With PET-OMat-S+D3(BJ) (machine-learned potential), we obtain for C50H60N4S2 [P-1] (remark: without LO-TO splitting) an ω_max(Γ) of 3133 cm^-1. Calculations on FePtSe4 [#14] with r2SCAN (remark: doubtful; without LO-TO splitting) yield an ω_max(Γ) of 266 cm^-1. Calculations on Rb2MnI4 [#139] with PBEsol (remark: not the ground state; without LO-TO splitting) yield an ω_max(Γ) of 128 cm^-1. With CHGNet 0.3.0+D3(BJ) (machine-learned potential), we obtain for Ba2HgMoO6 [#87] (remark: without LO-TO splitting) an ω_max(Γ) of 729 cm^-1.